Simulation summary

| crystal | space group | case | theory | M_tot per cell [μB] | largest local magnetic moment (spin contribution) [μB] |
|---|---|---|---|---|---|
| Cs2UO4 | No. 139 | vanadium dopant on a uranium site, 1-in-5 replacement | DFT (PBEsol) | 0.913 | 0.086 |